Calculations on orthorhombic Ir2Pt in Cmcm with PET-OMat-S (machine-learned potential) yield a formation energy of 0.06 eV per atom.

With OFR2, we obtain for orthorhombic LaScO3 in Pnma (remark: doubtful: it includes the strain energy of another functional's geometry) a formation energy of -3.68 eV per atom.